According to PW6B95-D3(BJ)//ωB97X-D3(BJ), the product complex of the gas-phase protolysis Sc(acac)3 + HCl → Sc(acac)2Cl + Hacac (singlet; Hacac: acetylacetone (enol), acac: acetylacetonate) (remark: not checked against measurements) has a H(298 K) − ΣH(free reactants, 298 K) of -36.5 kJ mol⁻¹.
According to PBE0-D3(BJ)//ωB97X-D3(BJ), the product complex of the gas-phase ligand exchange Ti(CH3)2Cp2 + Zn(C2H5)2 → Ti(C2H5)(CH3)Cp2 + Zn(C2H5)(CH3) (spin multiplicity 1) (remark: not checked against measurements) has a H(298 K) − ΣH(free reactants, 298 K) of -31.0 kJ mol⁻¹.